{"formula": "hydroxylated α-cristobalite SiO₂(101) (single silanols, 4.9 OH/nm²)", "case": "band of the C-O stretch of O bonded to C and Hf (mixed with the Si-O stretch of O bonded to Hf and Si; the lower in wavenumber of 2 such; one mode per cell) at the reacting site after the step O-HfCl3* + iPrOH → O-HfCl2(OiPr)* + HCl (earlier: HfCl4 binds at O-H and loses Cl as HCl), 1.6 nm² per periodic cell", "xc": "r²SCAN+rVV10", "remark": "not checked against measurements; the product may have lower forms", "IR band intensity per simulation cell (electric field along the surface normal) [km/mol]": 250}
{"formula": "amorphous InGaZnO₄ with 6.9 OH/nm²", "case": "band of the O-H stretch of weakly hydrogen-bonded OH bonded to Ga (one mode per cell) at the reacting site before the step O-H* + SiMe3(NMe2) → O-SiMe3* + HNMe2, 1.2 nm² per periodic cell", "xc": "GGA-PBEsol", "remark": "not checked against measurements; one small patch, and a learned potential made the glass", "IR band intensity per simulation cell (electric field along the surface normal) [km/mol]": 0.0}
{"formula": "β-Si₃N₄(0001) with 6.0 NH₂/nm² and 6.0 NH/nm²", "case": "band of the antisymmetric N-H stretch of weakly hydrogen-bonded NH2 bonded to Si (4 modes per cell) at the reacting site before the step N-H* + HfCl4 → N-HfCl3* + HCl, 1.5 nm² per periodic cell", "xc": "GGA-PBEsol", "remark": "not checked against measurements; rough, from few k-points", "IR band intensity per simulation cell (sum over both field directions parallel to the surface) [km/mol]": 140}
{"formula": "Si(100)-(2×1), with one NH2 and one H on each dimer, and every NH2 on the same side of the row", "case": "band of the N-H stretch of NH bonded to Hf and Si (one mode per cell) at the reacting site after the step N-H* + Hf(NEtMe)4 → N-Hf(NEtMe)3* + HNEtMe, 1.2 nm² cell", "xc": "GGA-PBEsol", "remark": "not checked against measurements; the product may have lower forms", "IR band intensity per simulation cell (electric field along the surface normal) [km/mol]": 0.1}
{"formula": "hydroxylated monoclinic HfO2(-111), with 2.3 terminal OH and 2.3 bridging OH per nm²", "case": "band of the Hf-O stretch of O bonded to three Hf and Mo (mixed with the Hf-O stretch of O bonded to Hf and Mo; Mo-O stretch of O bonded to three Hf and Mo; one mode per cell) at the reacting site before the step O-H* + O-MoO2Cl* → (O)2MoO2* + HCl (earlier: MoO2Cl2 binds at O-H and loses Cl as HCl), 1.3 nm² cell", "xc": "r²SCAN+rVV10", "remark": "not checked against measurements; other bonds also changed, which the equation doesn't show; less sure, as it couples to atoms that were held", "IR band intensity per simulation cell (electric field along the surface normal) [km/mol]": 0.7}
{"formula": "NH₂/NH₃-terminated GaN(0001) (3:1 ratio, all surface Ga atoms capped)", "case": "band of the torsion of NH2 bonded to Ga (mixed with the Ga-N stretch of NH2 bonded to Ga; the 2nd highest in wavenumber of 4 such; one mode per cell), 1.0 nm² per periodic cell", "xc": "rev-vdW-DF2", "remark": "not checked against measurements; the slab has an unscreened polarization field", "IR band intensity per simulation cell (electric field along the surface normal) [km/mol]": 0.1}
{"formula": "Ir(111) (clean)", "case": "band of the wag of CH2 bonded to C and Ir (one mode per cell) at the reacting site after the step Pt(MeCp)Me3 → C9H15Pt* + H* (Pt(MeCp)Me3 dissociates at a C-H bond of the ring's methyl), 1.0 nm² per periodic cell", "xc": "GGA-PBEsol", "remark": "not checked against measurements; the product may have lower forms", "IR band intensity per simulation cell (electric field along the surface normal) [km/mol]": 1.2}
{"formula": "Ru(0001) (clean)", "case": "band of the symmetric W-F stretch of F bonded to W (one mode per cell) at the reacting site after the step WF5* → WF4* + F* (earlier: WF6 dissociates at its bond to F), 1.0 nm² per periodic cell", "xc": "r²SCAN+rVV10", "remark": "not checked against measurements; the product may have lower forms", "IR band intensity per simulation cell (electric field along the surface normal) [km/mol]": 60}